DFT results

## K2Ge3Cl8 (space group C2/m)
r2SCAN+rVV10 shifted to the HSE06 gap results
direct absorption onset at α = 1 μm⁻¹: 4.28 eV
theoretical absorption threshold measured from the band-gap energy: 0.37 eV
direct absorption onset at α = 10 μm⁻¹: 4.44 eV
direct contribution to the absorption coefficient at 589 nm: 0.00 per μm
theoretical maximum power conversion efficiency of a 0.5 μm thick solar cell from direct absorption: 0.0 %

## Co2NiF6 (space group P42/mnm, tetragonal)
r2SCAN+U shifted to the HSE06 gap results
refractive index for 589 nm light polarised normal to the c axis: 1.55
n (E ∥ c, λ = 589 nm): 1.57

## La2AuSi (space group P21/m)
r2SCAN results
average Bader volume per La atom: 24.4 Å³
average Bader volume per Au atom: 31.1 Å³
average Bader volume per Si atom: 29.4 Å³

## TiSc (space group Pbcm, orthorhombic)
r2SCAN results
mean atomic volume: 21.5 Å³ per atom